Within r2SCAN, Ta7B2C6 (space group P-3m1) is found to have a net magnetic moment μ of 0.00 μ_B/atom.
Within HSE06, Sn3Cd2O8 (space group P4332) is found to have a net magnetic moment μ of 0.00 μ_B/atom.